Calculated properties

r2SCAN+rVV10 on rev-vdW-DF2 geometries gives an ordered monolayer of the carboxylic acid C5H10O2 (R-COOH → RCOO* + ½ H2, R = butyl) on bare (111)-oriented rhodium surface (4.6 molecules per nm², 2 per cell) (remark: this kind of calculation missed its lab check; such changes were mostly too negative) a work-function modification Δϕ due to the coating of -1.59 eV.